PET-OMat-S (machine-learned potential) run on cadmium sulfide (CdS) in P3m1, +3% biaxial strain in the (0001) plane, other dimensions held finished: E(ε) − E(0) = 16.99 meV per atom, average in-plane stress (σxx + σyy)/2 (tensile > 0) = 3.236 GPa
PBE0@PBE run on InAlO₃ in Imma finished: theoretical direct band gap = 4.183 eV
DFT-PBE run on cubic HfO2 in Fm-3m, at 12 GPa finished: a-axis length = 5.000 Å, volumetric mass density = 11.19 g/cm^3, mean NN distance = 2.165 Å, d_min(Hf–first shell) = 2.165 Å, distance from Hf to its farthest first-shell neighbor = 2.165 Å, volume change = -4.246 %; vs observed: HfO2 (cubic, Fm-3m) at ambient pressure: a = 5.125 Å; HfO2 (fluorite, Fm-3m) at ambient pressure: density 10.3 g/cm³ (high-temperature phase)
PET-OMAD-S (machine-learned potential) run on TaWC₂ in P4/mmm, -0.75% biaxial strain in the (001) plane finished: E(ε) − E(0) = 2.825 meV per atom, average in-plane stress (σxx + σyy)/2 (tensile > 0) = -5.786 GPa
DFT-PBEsol run on PdNiSi in F4̄3m finished: lowest q = 0 optical phonon frequency ν_opt (minus sign if imaginary) = 211.2 cm-1
DFT-PBEsol run on NbRuRhCo in Pmmm, +4.5% biaxial strain in the (001) plane finished: distance from Ru to its farthest first-shell neighbor = 2.769 Å, strain component in the direction normal to (001) = -4.185 %
DFT-PBEsol run on BaCaHf₂O₆ in P4/mmm finished: lowest q = 0 optical phonon frequency ν_opt (minus sign if imaginary) = -131.3 cm-1, average high-frequency dielectric constant = 4.609, static refractive index n(0) averaged over directions = 2.147, birefringence n∥ − n⊥ relative to the optic axis = 0.000
DFT-PBE run on Li2OsFeN6 in R-3, at 16 GPa finished: a-axis length = 5.039 Å, c lattice constant = 11.88 Å, volumetric mass density = 6.557 g/cm^3, mean NN distance = 1.856 Å, d_min(Os–first shell) = 1.914 Å, distance from Os to its farthest first-shell neighbor = 1.914 Å
BLYP run on CsMn₂P₂ in I4/mmm (remark: doubtful: it includes the strain energy of another functional's geometry) finished: E_form = -0.5 eV/atom
PET-MAD-S 1.6 (machine-learned potential) run on Zn₅STe₄ in R3m finished: mean atomic volume = 27 Å³/atom
r2SCAN+rVV10 run on 6R-tantalum diselenide in R3m, started as R3m (form 2) (remark: doubtful: it includes the strain energy of another functional's geometry) finished: E_form = -0.9 eV/atom
DFT-PBEsol run on Al₅GaN₄As₂ in P31m finished: lowest q = 0 optical phonon frequency ν_opt (minus sign if imaginary) = 120.2 cm-1
LAK run on InSc3O6 in Cm finished: directional harmonic mean hole mass ⟨1/mh*⟩⁻¹ = 2.721 m0
DFT-PBEsol run on MnPtNi6 in Fm-3m finished: mean density of states in a window of roughly ±0.2 eV centred on EF = 1.189 states/eV per atom, DOS spin polarization near EF = -41.18 %, max. atomic spin moment ms = 3.431 μB
RPBE run on lonsdaleite (C) in P63/mmc, +1.6% biaxial strain in the (0001) plane finished: directional harmonic mean hole mass ⟨1/mh*⟩⁻¹ = 0.455 m0, E(ε) − E(0) = 10.97 meV per atom, average in-plane stress (σxx + σyy)/2 (tensile > 0) = 18.43 GPa; vs observed: C (diamond, Fd-3m): hole mass 1.1 m_e (single crystal, effective mass from Hall data, natural p-type, Hall measurements)
DFT-r2SCAN run on molybdenum monoarsenide (MoAs) in P6₃/mmc finished: E_form = -0.3 eV/atom
DFT-PBE run on Mn₂SSe in P3m1 (remark: doubtful: it includes the strain energy of another functional's geometry) finished: E_form = -0.4 eV/atom
DFT-PBEsol run on In₂Ga₃As₅ in R3m, +1.5% biaxial strain in the (0001) plane finished: mean atomic volume = 25 Å³/atom
rSCAN run on Ga₇AlBi₈ in P4̄m2 (remark: doubtful) finished: mean density of states in a window of roughly ±0.4 eV centred on EF = 0.077 states/eV per atom
DFT-PBE run on TiCr₃Al₂C₂ in P3m1, +1.12% shear strain between [1-100] and [11-20] finished: mean density of states in a window of roughly ±0.2 eV centred on EF = 0.607 states/eV per atom
DFT-r2SCAN run on Mg₃Zn₃Al₄N₈ in C2, +3% uniaxial strain along [010], other dimensions held finished: E(ε) − E(0) = 9.034 meV per atom, uniaxial stress (tension positive) = 8.534 GPa
PBE+U run on Co3InAlO6 in Cm finished: E_form = -1.9 eV/atom
DFT-PBE run on Mg₂Zn₃Se₅ in R3m finished: mean atomic volume = 25 Å³/atom
DFT-PBEsol run on titanium orthosilicate (TiSiO₄) in Cmmm finished: distance from Ti to its farthest first-shell neighbor = 1.993 Å
PET-MAD-S 1.6 (machine-learned potential) run on Ni₄SiGe₃ in Pm, +2% biaxial strain in the (001) plane, other dimensions held finished: E(ε) − E(0) = 4.918 meV per atom, average in-plane stress (σxx + σyy)/2 (tensile > 0) = 6.406 GPa
DFT (LDA) run on ZrTi₂Zn₂Sn₂ in Fmmm, -1% biaxial strain in the (010) plane finished: mean atomic volume = 17 Å³/atom
WC run on In2AlP2Sb in Imm2 finished: mean atomic volume = 27 Å³/atom
DFT-PBE run on ScVC₂ in P6₃/mmc finished: net spin moment = 0.0 μB per atom
DFT-PBE run on TiVO₄ in Pmmm, -1.5% biaxial strain in the (001) plane finished: distance from Ti to its farthest first-shell neighbor = 2.012 Å, strain component in the direction normal to (001) = 0.545 %
SevenNet-0 (machine-learned potential) run on LiCo₂O₄ in P2/m, +1.5% uniaxial strain along [010] finished: E(ε) − E(0) = 0.836 meV per atom, uniaxial stress (tension positive) = 1.868 GPa
DFT-PBE run on Ca₂AsCl in P3m1, +3% biaxial strain in the (0001) plane finished: theoretical Eg = 1.9 eV
DFT-r2SCAN run on Pb₂ZrTaO₆ in P4/mmm, at 8 GPa finished: volume change = -3.884 %